{"formula": "rubidium monouranate", "sg": "I4/mmm", "xc": "DFT (r2SCAN)", "volumetric mass density [g/cm³]": 5.92, "energy relative to the most stable decomposition products [meV/atom]": -90, "atomization energy per atom [eV/atom]": 5.46}
{"formula": "B2OsRu", "sg": "P-6m2", "xc": "DFT (r2SCAN)", "volumetric mass density [g/cm³]": 12.74, "energy relative to the most stable decomposition products [meV/atom]": 0, "atomization energy per atom [eV/atom]": 6.97, "DOS at E_F [per eV per atom]": 0.23}
{"formula": "Au2ThZn2", "sg": "I4/mmm", "xc": "DFT-PBEsol", "volumetric mass density [g/cm³]": 12.72, "DOS at E_F [per eV per atom]": 0.52}
{"formula": "orthorhombic niobium oxide phosphate", "xc": "DFT (r2SCAN)", "volumetric mass density [g/cm³]": 3.31, "energy relative to the most stable decomposition products [meV/atom]": -37, "atomization energy per atom [eV/atom]": 6.12}
{"formula": "Co2NiO6Sr", "sg": "C2/m", "xc": "r2SCAN+U", "volumetric mass density [g/cm³]": 5.05}
{"formula": "CaSn2", "sg": "P63mc", "xc": "DFT (r2SCAN)", "volumetric mass density [g/cm³]": 4.98, "energy relative to the most stable decomposition products [meV/atom]": 21, "atomization energy per atom [eV/atom]": 3.40, "DOS at E_F [per eV per atom]": 0.08}
{"formula": "Y3CuO6", "sg": "C2/m", "xc": "r2SCAN+rVV10", "volumetric mass density [g/cm³]": 5.22, "energy relative to the most stable decomposition products [meV/atom]": 57, "atomization energy per atom [eV/atom]": 6.51}
{"formula": "Be2BC", "sg": "P-3m1", "xc": "DFT (r2SCAN)", "volumetric mass density [g/cm³]": 2.59, "atomization energy per atom [eV/atom]": 5.30, "DOS at E_F [per eV per atom]": 0.01}
{"formula": "LuPtSi", "sg": "Pnma", "xc": "DFT (r2SCAN)", "volumetric mass density [g/cm³]": 12.44, "energy relative to the most stable decomposition products [meV/atom]": -44, "atomization energy per atom [eV/atom]": 6.16, "DOS at E_F [per eV per atom]": 0.35}
{"formula": "SbSr", "sg": "Fm-3m", "xc": "DFT (LDA)", "volumetric mass density [g/cm³]": 4.98, "DOS at E_F [per eV per atom]": 1.39}
{"formula": "uranyl metavanadate", "sg": "C2/m", "xc": "DFT (r2SCAN)", "volumetric mass density [g/cm³]": 5.49, "energy relative to the most stable decomposition products [meV/atom]": 68, "atomization energy per atom [eV/atom]": 6.13, "measured": "UV2O8 (orthorhombic, Pnma): density 4.43 g/cm³ (experimental density)"}
{"formula": "Sr3MgP", "sg": "Pm-3m", "xc": "DFT (r2SCAN)", "volumetric mass density [g/cm³]": 2.55, "atomization energy per atom [eV/atom]": 2.68}
{"formula": "BaH4NaRh", "sg": "P4/nmm", "xc": "DFT (r2SCAN)", "volumetric mass density [g/cm³]": 4.10, "energy relative to the most stable decomposition products [meV/atom]": 36, "atomization energy per atom [eV/atom]": 3.04}
{"formula": "Ba2ScSbO6", "sg": "Fm-3m", "xc": "r2SCAN+rVV10", "volumetric mass density [g/cm³]": 6.49, "energy relative to the most stable decomposition products [meV/atom]": -150, "atomization energy per atom [eV/atom]": 5.90, "measured": "Ba2ScSbO6 (tetragonal): density 6.54 g/cm³"}
{"formula": "anhydrous lithium hydroxide", "sg": "P4/nmm", "xc": "rev-vdW-DF2", "volumetric mass density [g/cm³]": 1.47, "energy relative to the most stable decomposition products [meV/atom]": -64, "measured": "density 1.46 g/cm³ (293 K)"}
{"formula": "Al3PbTe4", "sg": "R-3m", "xc": "r2SCAN+rVV10", "volumetric mass density [g/cm³]": 5.02, "atomization energy per atom [eV/atom]": 3.43}
{"formula": "AgH3Mg3Pd2", "sg": "Pmmm", "xc": "DFT (r2SCAN)", "volumetric mass density [g/cm³]": 5.93, "energy relative to the most stable decomposition products [meV/atom]": 77, "atomization energy per atom [eV/atom]": 2.91, "DOS at E_F [per eV per atom]": 0.19}
{"formula": "K7Nb6O21Sb", "sg": "Cm", "case": "non-spin-polarized", "xc": "DFT (r2SCAN)", "volumetric mass density [g/cm³]": 4.76, "atomization energy per atom [eV/atom]": 5.68}
{"formula": "B3Li", "sg": "I-4m2", "xc": "DFT (r2SCAN)", "volumetric mass density [g/cm³]": 2.10, "energy relative to the most stable decomposition products [meV/atom]": 143, "atomization energy per atom [eV/atom]": 5.17}
{"formula": "Ge2N4NaY", "sg": "I-4", "xc": "DFT (LDA)", "volumetric mass density [g/cm³]": 5.32}
{"formula": "palladium diarsenide", "sg": "Pnnm", "xc": "DFT (r2SCAN)", "volumetric mass density [g/cm³]": 7.53, "energy relative to the most stable decomposition products [meV/atom]": 23, "atomization energy per atom [eV/atom]": 3.60, "DOS at E_F [per eV per atom]": 0.26, "measured": "PdAs2 (pyrite, Pa-3): density 7.93 g/cm³ (single crystal, calculated from the measured unit cell)"}
{"formula": "LaAu3In4", "sg": "R-3m", "xc": "DFT (r2SCAN)", "volumetric mass density [g/cm³]": 9.72, "energy relative to the most stable decomposition products [meV/atom]": 58, "atomization energy per atom [eV/atom]": 3.47, "DOS at E_F [per eV per atom]": 0.55}
{"formula": "Li5Sb4", "sg": "C2/m", "xc": "r2SCAN+rVV10", "volumetric mass density [g/cm³]": 4.45, "atomization energy per atom [eV/atom]": 2.59, "DOS at E_F [per eV per atom]": 0.277}
{"formula": "hexagonal boron nitride", "xc": "r2SCAN+rVV10", "volumetric mass density [g/cm³]": 2.33, "energy relative to the most stable decomposition products [meV/atom]": -1250, "atomization energy per atom [eV/atom]": 6.96, "measured": "density 2.25 g/cm³ (hexagonal, theoretical), cohesive energy 6.6 eV per atom (hexagonal)"}